Computed values

YBi3O6 in #206 was studied in r²SCAN, where its ΔEf equals -1.85 eV per atom.